{"formula": "theta-CuAl2", "sg": "I4/mcm", "case": "dilute Sc solute", "xc": "DFT (r2SCAN)", "remark": "it replaces Al", "maximum binding energy between the solute and a neighbouring vacancy [eV]": 1.13}